GGA-PBEsol predicts that BaZnGa₂Al (#119) has a ΔHf of -0.4 eV/atom.
r2SCAN meta-GGA gives ZrWN (#157) a ΔHf of -0.8 eV/atom.
BEEF-vdW predicts that CsRb3Ni2O4 (Amm2) (remark: doubtful: it includes the strain energy of another functional's geometry) has a ΔHf of -1.2 eV/atom.
r2SCAN meta-GGA predicts that Ti4AuInC2 (P-6m2) has a ΔHf of -0.8 eV/atom.
r2SCAN+D3(BJ) gives Sr₂CuZn (#160) a ΔHf of -0.1 eV/atom.
GGA-PBEsol gives SrZrAu₂Zn₂ (#164) a ΔHf of -0.5 eV/atom.
r2SCAN+rVV10 predicts that Hf2Zr2O (P-3m1) has a ΔHf of -1.1 eV/atom.
r2SCAN meta-GGA predicts that NbTiSi₂ (#31) has a ΔHf of -0.7 eV/atom.
PET-OMat-S (machine-learned potential) predicts that In₃BN₄ (#215) has a ΔHf of 0.0 eV/atom.
HSE06 hybrid DFT predicts that Pb5S3Se2 (Immm) (remark: doubtful: it includes the strain energy of another functional's geometry) has a ΔHf of -0.6 eV/atom.
HSE06 hybrid DFT gives TaNbRh₄Al₆ (#139) a ΔHf of -1.0 eV/atom.
r2SCAN meta-GGA gives MgSc₂Ag (#225) a ΔHf of -0.1 eV/atom.
DFT-LDA gives InGaP₂O₈ (#5) a ΔHf of -2.3 eV/atom.
r2SCAN+D3(BJ)-ATM predicts that MgMoO₄ (magnesium molybdate) (#14) has a ΔHf of -2.4 eV/atom. Measurements on MgMoO4 (C2/m) find a formation enthalpy of -329.9 kcal/mol (298 K).
r2SCAN+rVV10 gives IrRh₂P₃I₅Cl (#8) (remark: doubtful: it includes the strain energy of another functional's geometry) a ΔHf of -0.6 eV/atom.
GGA-PBEsol gives LaYMn₂Ru₂P₄ (#21) a ΔHf of -1.0 eV/atom.
r2SCAN meta-GGA predicts that KTl₂TaSe₄ (#121) has a ΔHf of -0.9 eV/atom.
HSE06 hybrid DFT gives Cs₂MgSnCl₆ (#225) a ΔHf of -1.8 eV/atom.
GGA-PBEsol gives Ta₃W₅N₈ (#12) a ΔHf of -0.7 eV/atom.
AM05 gives MoPd₃ (#59) (remark: doubtful: it includes the strain energy of another functional's geometry) a ΔHf of -0.1 eV/atom.
HSE06 hybrid DFT predicts that InGa5PSb5 (P3m1) has a ΔHf of -0.2 eV/atom.
DFT-LDA gives MgCdSeS (#109) (remark: doubtful: it includes the strain energy of another functional's geometry) a ΔHf of -0.9 eV/atom.
revTPSS gives Y₂ScInN₄ (#25) a ΔHf of -1.3 eV/atom.
r2SCAN meta-GGA predicts that MgZr3 (Pmm2) has a ΔHf of 0.1 eV/atom.
r2SCAN meta-GGA gives Al₃P₂As (#156) a ΔHf of -0.7 eV/atom.
r2SCAN+rVV10 gives Sr₄CoCuAg₂N₂ (#139) a ΔHf of -0.4 eV/atom.
GGA-PBEsol predicts that La₆Ge₂SeS₃ (#5) has a ΔHf of -1.8 eV/atom.
r2SCAN meta-GGA gives Sr3BPO3 (P63/mmc) a ΔHf of -2.6 eV/atom.
r2SCAN meta-GGA predicts that In₃Ga₂Al₂Sb₇ (#160) has a ΔHf of -0.2 eV/atom.
r2SCAN+rVV10 gives MgThI₆ (#162) (remark: doubtful: it includes the strain energy of another functional's geometry) a ΔHf of -1.6 eV/atom.
HSE06 hybrid DFT gives Ta₂Fe₃Ni (#166) (remark: doubtful) a ΔHf of 0.0 eV/atom.
PET-OMAD-S (machine-learned potential) gives PbZn₄Te₂Se₃ (#8) a ΔHf of -0.5 eV/atom.